Q: What does r2SCAN-D4//ωB97X-D3(BJ) give for the gas-phase ion-pair formation e⁻ + CHF2CF2 → CHF2⁺ + CF2⁻ + e⁻ (parent molecule: 1,1,2,2-tetrafluoroethyl radical) (remark: not checked against measurements)?
A: The thermochemical onset at 0 K is 10.86 eV.

Q: What does r2SCAN-D4//ωB97X-D3(BJ) give for the gas-phase dissociative ionization e⁻ + ZrCpF2 → ZrCpF + F⁺ + 2 e⁻ (remark: not checked against measurements)?
A: The thermochemical onset at 0 K is 24.18 eV.

Task: estimate the CCSD(T)//ωB97X-D3(BJ) result for the gas-phase ion-pair formation e⁻ + LaMeCl2 → LaCl2⁺ + CH3⁻ + e⁻ (remark: not checked against measurements).
Answer: thermochemical onset at 0 K 8.64 eV

Task: estimate the ωB97M-V//ωB97X-D3(BJ) result for the gas-phase ion-pair formation e⁻ + SnMe3I → SnMe2I⁺ + CH3⁻ + e⁻ (remark: not checked against measurements).
Answer: thermochemical onset at 0 K 9.67 eV

Task: estimate the ωB97M-V//ωB97X-D3(BJ) result for the gas-phase ion-pair formation e⁻ + ZnEt(nPr) → ZnEt⁻ + nPr⁺ (rearranged) + e⁻ (remark: not checked against measurements).
Answer: thermochemical onset at 0 K 9.17 eV

Q: What does r2SCAN-D4//ωB97X-D3(BJ) give for the gas-phase dipolar dissociation e⁻ + Ge(SiCl$_{3}$)Cl$_{3}$ → GeCl$_{3}$⁻ + SiCl$_{3}$⁺ + e⁻ (remark: not checked against measurements)?
A: The thermochemical onset at 0 K is 6.94 eV.

Task: estimate the PBE0-D3(BJ)//ωB97X-D3(BJ) result for the gas-phase dissociative ionization e⁻ + SnMe3(NHMe) → SnMe3⁺ + NHMe + 2 e⁻ (remark: not checked against measurements).
Answer: thermochemical onset at 0 K 9.12 eV

Q: What does B2GP-PLYP-D3(BJ)//ωB97X-D3(BJ) give for the gas-phase ion-pair formation e⁻ + GeBrI3 → GeI3⁺ + Br⁻ + e⁻ (remark: not checked against measurements)?
A: The thermochemical onset at 0 K is 7.22 eV.